Computed values

1. Zr(0001) on top of SnS₂(0001): r²SCAN+rVV10 with HSE06 band edges (remark: this method failed a lab check: a barrier's change between two metals on one substrate) n-type SBH 0.986 eV, p-type SBH 1.30 eV
2. Bi(011̄2) on top of Li₂CN₂(101): r²SCAN+rVV10 with HSE06 band edges (remark: this method failed a lab check: a barrier's change between two metals on one substrate) n-type SBH 3.25 eV, p-type SBH 1.67 eV
3. Fm-3m Ag(111) on P-3m1 CaCd2P2(0001): r²SCAN+rVV10 with HSE06 band edges (remark: this method failed a lab check: a barrier's change between two metals on one substrate) n-type SBH 1.08 eV, p-type SBH 0.538 eV
4. Fm-3m HfN(100) on Pnma Mg2SiO4(100): r²SCAN+rVV10 with HSE06 band edges (remark: this method failed a lab check: a barrier's change between two metals on one substrate) n-type SBH 1.69 eV, p-type SBH 5.09 eV
5. Ag(111) on top of Ca₃VN₃(001), lattice match 2: r²SCAN+rVV10 with HSE06 band edges (remark: this method failed a lab check: a barrier's change between two metals on one substrate) n-type SBH 0.659 eV, p-type SBH 1.25 eV
6. Ho–GaP(110) interface: r²SCAN with HSE06 band edges (remark: this method failed a lab check: a barrier's change between two contacts on one III–V crystal; this method failed a lab check: a barrier's change between two nitrides or other such compounds on Si or Ge; 4f levels left out) n-type SBH 1.07 eV, p-type SBH 1.16 eV
7. Zn(0001) on HfSiO₄(101) (zircon type): r²SCAN+rVV10 with HSE06 band edges n-type SBH 3.09 eV
8. VN(100) on top of InGaP₂(001) [zincblende (100)]: r²SCAN+rVV10 with HSE06 band edges (remark: this method failed a lab check: a barrier's change between two metals on one substrate) n-type SBH 0.925 eV, p-type SBH 0.856 eV
9. Ag(100) on top of LaVO₄(010), lattice match 3: r²SCAN+rVV10 with HSE06 band edges (remark: this method failed a lab check: a barrier's change between two metals on one substrate) n-type SBH 0.788 eV, p-type SBH 4.33 eV
10. NiSb₂(010) on top of Rb₂HgO₂(110), lattice match 2: r²SCAN+rVV10 with HSE06 band edges (remark: this method failed a lab check: a barrier's change between two metals on one substrate) n-type SBH 0.579 eV, p-type SBH 2.81 eV
11. Re(0001) on top of cubic ZrO₂(111): r²SCAN+rVV10 with HSE06 band edges (remark: this method failed a lab check: a barrier's change between two metals on one substrate) n-type SBH 1.34 eV, p-type SBH 3.65 eV
12. Au(100) on top of CuScO₂(112̄0), lattice match 2: r²SCAN+rVV10 with HSE06 band edges (remark: this method failed a lab check: a barrier's change between two metals on one substrate) n-type SBH 2.71 eV, p-type SBH 0.947 eV
13. RuO₂–AlAs(110) interface: r²SCAN with HSE06 band edges (remark: this method failed a lab check: a barrier's change between two contacts on one III–V crystal; this method failed a lab check: a barrier's change between two nitrides or other such compounds on Si or Ge) n-type SBH 0.905 eV, p-type SBH 1.09 eV
14. YB₆(110) on top of GdAlO₃(100): r²SCAN+rVV10 with HSE06 band edges (remark: this method failed a lab check: a barrier's change between two metals on one substrate; 4f levels left out) n-type SBH 2.75 eV, p-type SBH 4.08 eV
15. Fm-3m Rh(111) on F-43m GaAs(111)A, fit 2: r²SCAN+rVV10 with HSE06 band edges (remark: this method failed a lab check: a barrier's change between two metals on one substrate) n-type SBH 0.856 eV, p-type SBH 0.449 eV [experimental value: Rh on GaAs: Schottky barrier for electrons 0.9 eV (single crystal, (100) face, n-type, air-exposed surface, interface reacted (As-enriched))]
16. Rh–Si(111) interface: r²SCAN with HSE06 band edges (remark: this method failed a lab check: a barrier's change between two contacts on one III–V crystal; this method failed a lab check: a barrier's change between two nitrides or other such compounds on Si or Ge) n-type SBH 0.593 eV, p-type SBH 0.526 eV [experimental value: Rh on Si: Schottky barrier for electrons 0.72 eV (300 K, n-type, highest reported value)]
17. Nb(110) on top of Ca₂V₂O₇(001): r²SCAN+rVV10 with HSE06 band edges (remark: this method failed a lab check: a barrier's change between two metals on one substrate) n-type SBH 0.647 eV, p-type SBH 3.86 eV
18. CoSi₂(110) on top of SrZnF₄(001): r²SCAN+rVV10 with HSE06 band edges (remark: this method failed a lab check: a barrier's change between two metals on one substrate) n-type SBH 2.31 eV, p-type SBH 5.35 eV
19. NdZn(100) on top of Sb₂S₃(100): r²SCAN+rVV10 with HSE06 band edges (remark: this method failed a lab check: a barrier's change between two metals on one substrate; 4f levels left out) n-type SBH 0.484 eV, p-type SBH 1.30 eV
20. ML SnS/Cr(110): r²SCAN+rVV10 with HSE06 band edges (remark: the sheet didn't stay whole; this method failed a lab check: a barrier's change between two contacts, against spectra) n-type SBH 0.851 eV, p-type SBH 1.29 eV
21. ML MoTe₂/Td-MoTe₂: r²SCAN+rVV10 with HSE06 band edges (remark: this method failed a lab check: a barrier's change between two contacts, against spectra) n-type SBH 1.08 eV, p-type SBH 0.300 eV
22. monolayer phosphorene on TaN(110): r²SCAN+rVV10 with HSE06 band edges (remark: the sheet didn't stay whole; this method failed a lab check: a barrier's change between two contacts, against spectra) n-type SBH 0.598 eV, p-type SBH 0.919 eV
23. La₂BiO₂(101) on top of cubic GeTe(111): r²SCAN+rVV10 with HSE06 band edges (remark: this method failed a lab check: a barrier's change between two metals on one substrate) n-type SBH -0.124 eV, p-type SBH 0.405 eV
24. Bi(0001) on top of rhombohedral InSe(0001): r²SCAN+rVV10 with HSE06 band edges (remark: this method failed a lab check: a barrier's change between two metals on one substrate) n-type SBH -0.0578 eV, p-type SBH 1.18 eV
25. Mo₃Ge(100) on top of Sb₂S₃(100): r²SCAN+rVV10 with HSE06 band edges (remark: this method failed a lab check: a barrier's change between two metals on one substrate) n-type SBH 0.603 eV, p-type SBH 1.18 eV
26. Au(110) on top of ZnGa₂O₄(110), lattice match 3: r²SCAN+rVV10 with HSE06 band edges (remark: this method failed a lab check: a barrier's change between two metals on one substrate) n-type SBH 1.40 eV, p-type SBH 3.02 eV
27. TaB(111) on top of Pr₂O₂S(0001), lattice match 2: r²SCAN+rVV10 with HSE06 band edges (remark: this method failed a lab check: a barrier's change between two metals on one substrate; 4f levels left out) n-type SBH 0.938 eV, p-type SBH 2.94 eV
28. Au(111) on top of TbNiSb(110): r²SCAN+rVV10 with HSE06 band edges (remark: this method failed a lab check: a barrier's change between two metals on one substrate; 4f levels left out) n-type SBH 0.246 eV, p-type SBH 0.202 eV
29. Co(0001) on ZrSiO₄(101) (zircon type): r²SCAN+rVV10 with HSE06 band edges n-type SBH 3.01 eV
30. Fm-3m Ag(100) on P4/nmm NaMgAs(001): r²SCAN+rVV10 with HSE06 band edges (remark: this method failed a lab check: a barrier's change between two metals on one substrate) n-type SBH 0.650 eV, p-type SBH 1.11 eV
31. Be₀.₉Y₀.₁O₁.₀₅/4H-SiC heterojunction: r²SCAN with hybrid band edges (remark: a learned potential made the glass; this method failed a lab check: barrier for electrons) conduction band step from 4H-SiC to Be₀.₉Y₀.₁O₁.₀₅ 1.67 eV
32. Fm-3m Au(111) on Pnma SrH2(100): r²SCAN+rVV10 with HSE06 band edges (remark: this method failed a lab check: a barrier's change between two metals on one substrate) n-type SBH 1.99 eV, p-type SBH 2.22 eV